[transition-state theory on rev-vdW-DF2//r2SCAN+rVV10] H-covered Si(001)-(2×1) with rebonded SB step edges, apart from the reacting sites, reaction AsH2* + H* → AsH* + H2(g) (elimination from an adsorbed fragment; the group's H leaves with the other site's H) at two neighbouring rebonded atoms at a step's foot (Si-AsH2 and Si-H), 4.73 nm² cell (remark: not checked against measurements; a spin crossing wasn't calculated): log10 of the rate constant of crossing the barrier in s⁻¹ (400 °C) = -0.2, log10 of the rate constant of crossing the barrier in s⁻¹ (600 °C) = 3.1, log10 of the rate constant of crossing the barrier in s⁻¹ (800 °C) = 5.3, log10 of the rate constant of crossing the barrier in s⁻¹ (1000 °C) = 6.8
[transition-state theory on RPBE//r2SCAN+rVV10] H-terminated Si0.5Ge0.5(100)-(2×1) with one H per dimer atom, etch step (*Ge)2(*GeH)Si(OH) + H2O(g) + H2O(g) → (*Ge)2Si(OH)2 + *GeH2 + H2O(g) (H2O breaking the Si-Ge dimer bond, with a second H2O as the proton's relay), at the Si that starts bonded to O at 1.66, Ge at 2.39, Ge at 2.39 and Ge at 2.46 Å, whose 2.46 Å bond breaks, 1.22 nm² cell (remark: r2SCAN+rVV10 missed its lab check on barriers; one random arrangement of the alloy): log10 of the rate constant of crossing the barrier in s⁻¹ (from the adsorbed state, 25 °C) = -11.4, log10 of the rate constant of crossing the barrier in s⁻¹ (from the adsorbed state, 250 °C) = -1.8
[transition-state theory on r2SCAN+rVV10] SiO2(101) surface (α-cristobalite) bearing 4.9 OH/nm² as single silanols, reaction O-Mo(NtBu)2(NMe2)* + H → O-Mo(NtBu)2* + HNMe2 (ligand's removal by a hydrogen atom; following O-H* + Mo(NtBu)2(NMe2)2 → O-Mo(NtBu)2(NMe2)* + HNMe2; the grafted Mo is bonded to one O of the surface), 1.63 nm² cell (remark: not checked against measurements; the surface has already gained unpaired spins): log10 of the rate constant of crossing the barrier in s⁻¹ (from the adsorbed state, 100 °C) = 8.7, log10 of the rate constant of crossing the barrier in s⁻¹ (from the adsorbed state, 200 °C) = 9.6, log10 of the rate constant of crossing the barrier in s⁻¹ (from the adsorbed state, 300 °C) = 10.2, log10 of the rate constant of crossing the barrier in s⁻¹ (from the adsorbed state, 400 °C) = 10.7
[transition-state theory on ωB97M-V//r2SCAN+rVV10] unpassivated clean GaN(10-10) surface, reaction NH3(g) → NH2* + H* (dissociative adsorption; NH2 goes to the Al atom and H to the N atom) at two bonded surface atoms (bare Al and bare N), 1.32 nm² cell (remark: r2SCAN+rVV10 missed its lab check on barriers): log10 of the rate constant of crossing the barrier in s⁻¹ (from the adsorbed state, 700 °C) = 9.3, log10 of the rate constant of crossing the barrier in s⁻¹ (from the adsorbed state, 900 °C) = 10.0, log10 of the rate constant of crossing the barrier in s⁻¹ (from the adsorbed state, 1100 °C) = 10.5
[transition-state theory on RPBE//r2SCAN+rVV10] hydroxylated HfO2 (monoclinic) (-111), 2.3 terminal + 2.3 bridging OH/nm^2, reaction O-H* + O-Hf(NEtMe)3* → (O)2Hf(NEtMe)2* + HNEtMe (later ligand exchange; following O-H* + Hf(NEtMe)4 → O-Hf(NEtMe)3* + HNEtMe; the grafted Hf is bonded to two O of the surface), 1.31 nm² cell (remark: r2SCAN+rVV10 missed its lab check on barriers; a higher saddle may lie on the way; the products lie above the transition state): log10 of the rate constant of crossing the barrier in s⁻¹ (100 °C) = 2.6, log10 of the rate constant of crossing the barrier in s⁻¹ (200 °C) = 4.9, log10 of the rate constant of crossing the barrier in s⁻¹ (300 °C) = 6.4, log10 of the rate constant of crossing the barrier in s⁻¹ (400 °C) = 7.4
[transition-state theory on rev-vdW-DF2//r2SCAN+rVV10] biaxially strained (−3.0%) clean Si(001)-(2×1), reaction C (second layer) + Si (top layer) → C (top layer) + Si (second layer) (direct exchange between the top two layers; the two bonded atoms swap places directly, with no adatom or vacancy to help), 2.22 nm² cell (remark: not checked against measurements; a bare dimer is flat rather than buckled in some state; its electronic state is in doubt): log10 of the rate constant of crossing the barrier in s⁻¹ (400 °C) = -6.5, log10 of the rate constant of crossing the barrier in s⁻¹ (600 °C) = -1.9, log10 of the rate constant of crossing the barrier in s⁻¹ (800 °C) = 0.9, log10 of the rate constant of crossing the barrier in s⁻¹ (1000 °C) = 2.8
[transition-state theory on r2SCAN+rVV10] Ge(001)-(2×1) with all other surface sites capped by H, reaction CH3* + H* → CH4(g) (recombinative desorption) at the two atoms of one dimer (Ge-CH3 and Ge-H), 2.56 nm² cell (remark: this method missed its lab check on barriers): log10 of the rate constant of crossing the barrier in s⁻¹ (300 °C) = -6.9, log10 of the rate constant of crossing the barrier in s⁻¹ (400 °C) = -3.8, log10 of the rate constant of crossing the barrier in s⁻¹ (500 °C) = -1.5
[transition-state theory on HSE06-D3(BJ)//r2SCAN+rVV10] β-Si3N4(0001) substrate with reactive-site densities of 6.0 NH2/nm² and 6.0 NH/nm², reaction N-InMe2* + NH3 → N-InMe(NH2)* + CH4 (co-reactant's ligand exchange; following N-H* + InMe3 → N-InMe2* + CH4; the grafted In is bonded to one N and two NH2 of the surface), 1.50 nm² cell (remark: r2SCAN+rVV10 missed its lab check on barriers): log10 of the rate constant of crossing the barrier in s⁻¹ (from the adsorbed state, 300 °C) = 1.3, log10 of the rate constant of crossing the barrier in s⁻¹ (from the adsorbed state, 400 °C) = 2.9
[transition-state theory on HSE06-D3(BJ)//r2SCAN+rVV10] amorphous Al2O3 with 7.2 F per nm², etch step *AlF2 + *O + HF(g) + HF(g) → *AlF2-F + *O-H + HF(g) (HF splitting its H-F bond over AlF2 and O, with a second HF as the proton's relay), at a site with one Al that starts bonded to F at 1.65, F at 1.72, O at 1.79 and O at 1.82 Å, 1.11 nm² cell (remark: not checked against measurements; a higher saddle may lie on the way; a lower path may exist; one patch of a glass that a learned potential made; one site of one small amorphous model; the barrier may be largely the molecule's release from another site; the products lie above the transition state; the surface is metastable, as it has a lower form): log10 of the rate constant of crossing the barrier in s⁻¹ (from the adsorbed state, 25 °C) = -5.2, log10 of the rate constant of crossing the barrier in s⁻¹ (from the adsorbed state, 250 °C) = 2.8, log10 of the rate constant of crossing the barrier in s⁻¹ (from the adsorbed state, 600 °C) = 7.1
[transition-state theory on HSE06-D3(BJ)//r2SCAN+rVV10] GaN(10-10), with one NH2 on each top Ga and one H on each top N, reaction N-GaMe2* + NH3 → N-GaMe(NH2)* + CH4 (co-reactant's ligand exchange; following N-H* + GaMe3 → N-GaMe2* + CH4; the grafted Ga is bonded to one N and one NH2 of the surface), 0.99 nm² cell (remark: r2SCAN+rVV10 missed its lab check on barriers): log10 of the rate constant of crossing the barrier in s⁻¹ (from the adsorbed state, 300 °C) = -4.3, log10 of the rate constant of crossing the barrier in s⁻¹ (from the adsorbed state, 400 °C) = -1.7
[transition-state theory on RPBE//r2SCAN+rVV10] clean Si0.75Ge0.25(001)-2×1, strained to the lattice of Si (−1.0%), reaction AsH3(g) → AsH2* + H* (dissociative adsorption) at the two atoms of one dimer (bare Ge and bare Ge), 2.36 nm² cell (remark: r2SCAN+rVV10 missed its lab check on barriers; one random arrangement of the alloy; the adsorbed state is at another site): log10 of the rate constant of crossing the barrier in s⁻¹ (from the adsorbed state, 400 °C) = 6.7, log10 of the rate constant of crossing the barrier in s⁻¹ (from the adsorbed state, 600 °C) = 8.0, log10 of the rate constant of crossing the barrier in s⁻¹ (from the adsorbed state, 800 °C) = 8.9